| formula | space group | functional | result |
|---|---|---|---|
| orthorhombic MgBe₃S₂Te₂ | Amm2, #38 | PET-OMAD-S (machine-learned potential) | shear modulus (Hill average) 32.25 GPa; Young's modulus (Hill average) 81.90 GPa; Poisson's ratio (Hill average) 0.270; longitudinal speed of sound in a polycrystal 5.159 km/s; transverse speed of sound in a polycrystal 2.897 km/s; elastic Debye temperature 353.5 K |
| orthorhombic Mg₂Pd₂Zn | Immm, #71 | PET-OMat-S (machine-learned potential) | shear modulus (Hill average) 28.03 GPa; Young's modulus (Hill average) 75.31 GPa; Poisson's ratio (Hill average) 0.343; longitudinal speed of sound in a polycrystal 4.359 km/s; transverse speed of sound in a polycrystal 2.130 km/s; elastic Debye temperature 274.0 K |
| orthorhombic BeZn₃SeTe₃ | Pmm2, #25 | GGA-PBEsol | shear modulus (Hill average) 28.27 GPa; Young's modulus (Hill average) 72.40 GPa; Poisson's ratio (Hill average) 0.281; longitudinal speed of sound in a polycrystal 4.082 km/s; transverse speed of sound in a polycrystal 2.254 km/s |
| tetragonal CsKAl₂Pb₂ | P4mm, #99 | r2SCAN meta-GGA | shear modulus (Hill average) 8.70 GPa; Young's modulus (Hill average) 21.82 GPa; elastic constant C11 42.24 GPa; elastic constant C12 12.38 GPa; elastic constant C13 7.93 GPa; elastic constant C33 13.62 GPa |
| Rb3K2AgO2Te | P-4m2 | GGA-PBEsol | shear modulus (Hill average) 10.04 GPa; Young's modulus (Hill average) 26.24 GPa; highest zone-centre vibration of the computed cell 530.5 cm⁻¹; energy of mixing from Rb5AgO2Te and K5AgO2Te in the P4/mmm structure 5.618 meV/atom; Poisson's ratio (Hill average) 0.306; longitudinal speed of sound in a polycrystal 3.203 km/s |
| ZnAl2SnO6 | P-3m1 | rVV10 | shear modulus (Hill average) 55.30 GPa; Young's modulus (Hill average) 138.5 GPa; elastic constant C11 275.9 GPa; elastic constant C12 106.0 GPa; elastic constant C13 54.68 GPa; elastic constant C33 71.22 GPa |
| RbAgSiF6 | P312 | GGA-PBEsol | shear modulus (Hill average) 8.19 GPa; Young's modulus (Hill average) 22.17 GPa; elastic constant C11 53.67 GPa; elastic constant C12 41.41 GPa; elastic constant C13 13.35 GPa |
| trigonal RbGaAsH | P3m1, #156 | GGA-PBEsol | shear modulus (Hill average) 22.10 GPa; Young's modulus (Hill average) 54.55 GPa; elastic constant C11 86.66 GPa; elastic constant C12 24.12 GPa; elastic constant C13 17.84 GPa |